Computed values

Task: estimate the PBEsol + defect scattering theory result for the vacancy–oxygen complex (v_Al–O_i) in monoclinic Al8Mo3 (C2/m, monoclinic) (V_Al on Wyckoff 4i with nearest neighbor Al at 2.65 Å, β = 101°) (remark: not checked against measurements; only the initial slope, as a whole at.% may add far less; may not be converged with the cell's size).
Answer: average residual resistivity per at.% over crystal directions, dilute limit 4010 μΩ cm per at.%

Task: estimate the RPBE + defect scattering theory result for the vacancy–titanium complex (v_Ni–Ti_i) in cubic NiSi2 (nickel disilicide) (Fm-3m, cubic) (in a hole beside the vacant site) (remark: not checked against measurements; the real crystal may never be dilute in its defects).
Answer: dilute-limit defect resistivity per at.% 19.5 μΩ cm per at.%

Task: estimate the RPBE + defect scattering theory result for the vacancy–nitrogen complex (v_Ti–N_i) in tetragonal Al3Ti (titanium trialuminide) (I4/mmm, tetragonal) (TiAl3 prototype, Pearson symbol tI8) (remark: not checked against measurements).
Answer: average residual resistivity per at.% over crystal directions, dilute limit 34.5 μΩ cm per at.%

Task: estimate the PBEsol + defect scattering theory result for the vacancy–niobium complex (v_Co–Nb_i) in cubic CoSi2 (cobalt disilicide) (Fm-3m, cubic) (in a hole beside the vacant site) (remark: not checked against measurements).
Answer: dilute-limit defect resistivity per at.% 20.0 μΩ cm per at.%